Simulation summary

r2SCAN ΔSCF on r2SCAN+rVV10 geometries predicts that an N atom (in C6H16MoN3; bonded to C and Mo) of the adsorbed product of the step O-Mo(NtBu)2(NMe2)* → O-Mo(NtBu)(NMe2)(NH)* + Me2C=CH2 (earlier: Mo(NtBu)2(NMe2)2 binds at O-H and loses NMe2 as HNMe2) on α-cristobalite SiO₂(101) surface with 4.9 single silanol groups per nm² (adsorption density 0.61 nm⁻²) (remark: its lab check passed, but had no case like this; the product may have lower forms) has a binding energy E_b of the nitrogen 1s level with respect to the vacuum level of the surface without adsorbates (calibrated to one measured line) of 403.20 eV.
HSE06 ΔSCF on r2SCAN+rVV10 geometries predicts that a surface N atom (bonded to Si, and to W of the adsorbate; accepting an H bond from N; level with the adsorbate-free surface's top heavy atom) beside the adsorbed product of the step N-WF5* + NH3 → N-WF4(NH2)* + HF (earlier: WF6 binds at N-H and loses F as HF) on β-Si₃N₄(0001) surface with 6.0 NH₂ and 6.0 NH groups per nm² (adsorption density 0.67 nm⁻²) (remark: its lab check passed, but had no case like this; the product may have lower forms) has a binding energy E_b of the nitrogen 1s level with respect to the vacuum level of the surface without adsorbates (calibrated to one measured line) of 400.70 eV and a ΔBE(N 1s) vs. the substrate peak of 0.27 eV.